r2SCAN+rVV10//rev-vdW-DF2 run on elementary step Al(CH3)2Cl* + TiBr4* → Al(CH3)2BrCl* + TiBr3* on the Al-terminated (110) surface of γ-TiAl (remark: the same calculation in rev-vdW-DF2 missed its lab check; the energy of spin polarization is rev-vdW-DF2's; the program warned about an electronic state; close to its periodic image, so may depend on the cell's size; only an estimate, as no saddle converged; the slab's lower magnetic state isn't used; further bonds break past the saddle) finished: activation barrier from the separately adsorbed reactants = 1.06 eV
optB88-vdW//rev-vdW-DF2 run on reaction of adsorbed cyclo[C(CHCH)CH(O)CHCHCHCH] with adsorbed O to adsorbed cyclo[C(CHC)CH(O)CHCHCHCH] and OH on Ru(10-15) (remark: the same calculation in rev-vdW-DF2 missed its lab check) finished: activation barrier from the separately adsorbed reactants = 1.31 eV
optB88-vdW//rev-vdW-DF2 run on the reaction CHC(CF3)O* + O* → CC(CF3)O* + OH* on Rh(211) (remark: the same calculation in rev-vdW-DF2 missed its lab check) finished: activation barrier from the separately adsorbed reactants = 0.84 eV
r2SCAN+rVV10//rev-vdW-DF2 run on H2O* + I* → HI* + OH* on Mo(321) (remark: the same calculation in rev-vdW-DF2 missed its lab check) finished: activation barrier from the separately adsorbed reactants = 0.99 eV
rev-vdW-DF2 run on SiCH3* + H* -> CH4* + Si* step on the Cu(111) slab (remark: this method missed its lab check; only an estimate, as no saddle converged) finished: activation barrier from the separately adsorbed reactants = 2.00 eV
RPBE//rev-vdW-DF2 run on reaction of adsorbed cyclo[C(CH)CHCHCHCH] with adsorbed O to adsorbed cyclo[C(C)CHCHCHCH] and OH on Ir(211) finished: activation barrier from the separately adsorbed reactants = 1.58 eV
optB88-vdW//rev-vdW-DF2 run on the reaction Al(CH3CH(CH2)CH3)2* + Ta(CH3)3Cl2* → Al(CH3CH(CH2)CH3)2Cl* + Ta(CH3)3Cl* on Al-terminated Al3Ta(110) (remark: the same calculation in rev-vdW-DF2 missed its lab check; an adsorbed state has a lower form, perhaps behind a barrier; a lower minimum lies just before the saddle; further bonds break past the saddle; the top lies below the separated reactants or products) finished: activation barrier from the separately adsorbed reactants = -0.58 eV
optB88-vdW//rev-vdW-DF2 run on CH3CC* + O* → CH2CC* + OH* on Co(0001) (remark: the same calculation in rev-vdW-DF2 missed its lab check) finished: activation barrier from the separately adsorbed reactants = 1.38 eV
r2SCAN+rVV10//rev-vdW-DF2 run on Langmuir–Hinshelwood reaction of TaH2* with H* yielding TaH* and H2* on N-terminated epsilon-TaN(10-11) (remark: the same calculation in rev-vdW-DF2 missed its lab check; freeing the products takes more than this barrier; an earlier saddle may be higher; a reactant or product has no intact minimum) finished: activation barrier from the separately adsorbed reactants = 1.67 eV
rev-vdW-DF2 run on reaction RuF5* + Si* → RuF4* + SiF* on Ru/Si-terminated CsCl-type RuSi(110) (remark: this method missed its lab check; the barrier may be too low, as DFT didn't follow the whole path) finished: activation barrier from the separately adsorbed reactants = 0.61 eV
optB88-vdW//rev-vdW-DF2 run on surface step Al(CH3)3* + IrF6* → Al(CH3)3F* + IrF5* on the Al/Ir-terminated (110) face of IrAl (remark: the same calculation in rev-vdW-DF2 missed its lab check; a bond is so stretched that an adsorbate may be little more than its pieces; the surface itself rearranges; the barrier may be far too high, as the path may not begin at the reactant's lowest pose; only an estimate, as no saddle converged) finished: activation barrier from the separately adsorbed reactants = 1.00 eV
RPBE//rev-vdW-DF2 run on elementary step Al(CH3)3Cl* + Ti(CH3)Cl2* → Ti(CH3)2Cl2* + Al(CH3)2Cl* on Al-terminated Al3Ti(110) (remark: the saddle is only one stage's, and another may be higher; DFT didn't follow the whole path) finished: activation barrier from the separately adsorbed reactants = 0.37 eV